Calculated properties

compound, symmetry, case, theory, remark, surface energy per unit area [J m⁻²], measured
TaWO₄ (tantalum tungsten oxide), Cmmm, "(010) surface, thickness t = 3.6 Å", DFT (LDA), doubtful: it includes the strain energy of another functional's geometry, 1.7, -
Na₃VO₄ (sodium vanadium oxide), I-42m, "(100) surface, thickness t = 10.0 Å", DFT-PBEsol, -, 0.7, -
beta-Pd₂As(10-10) surface, -, thickness t = 11.6 Å, PET-MAD-S 1.6 (machine-learned potential), -, 1.0, -
ordered Ga₀.₇₅Al₀.₂₅P₀.₂₅As₀.₇₅(11-20) surface, R3m, thickness t = 9.9 Å, PET-MAD-S 1.6+D3(BJ) (machine-learned potential), -, 0.9, -
B20 CoSi, P213, "(001) surface, 6.6 Å film", LAK, doubtful: it includes the strain energy of another functional's geometry, 1.9, -
NiCu, P-6m2, "(11-20) surface, 4.9 Å film", DFT-PBEsol, -, 2.4, -
Ta₂O₅ (tantalum oxide), Cmmm, "(010) surface, thickness t = 13.1 Å", DFT-PBEsol, doubtful: it includes the strain energy of another functional's geometry, 0.8, -
CoAl₃ intermetallic, Pm-3m, "(111) surface, thickness t = 6.5 Å", PET-OMat-S (machine-learned potential), -, 0.9, -
rock-salt LuS, Fm-3m, "(001) surface, 13.3 Å film", DFT-PBEsol, -, 0.7, -
alpha-cristobalite SiO2, P41212, "(001) surface, 10.6 Å film", PBE+D3(BJ), doubtful: it includes the strain energy of another functional's geometry, 2.0, SiO2 (phase not stated): mean surface energy 0.287 J/m² (surface free energy in vacuo)
ZnO, F-43m, "(110) surface, 4.9 Å film", PBE+D3(BJ)+U, doubtful: it includes the strain energy of another functional's geometry, 1.2, -
wurtzite AlP(10-10) surface, P6₃mc, thickness t = 16.7 Å, LAK, doubtful: it includes the strain energy of another functional's geometry, 1.0, -
AuCuAl₄ intermetallic, I422, "(100) surface, thickness t = 12.3 Å", DFT-PBEsol, -, 1.3, -
Mg₂ZnO₃ (magnesium zinc oxide), Immm, "(001) surface, thickness t = 13.6 Å", DFT-PBE, -, 2.0, -
GaAlBi2, P3m1, "(11-20) surface, 8.9 Å film", DFT-PBEsol, -, 0.4, -
SrSnN₂ (strontium tin nitride), P4/nmm, "(100) surface, thickness t = 4.0 Å", TPSS, doubtful: it includes the strain energy of another functional's geometry, 0.8, -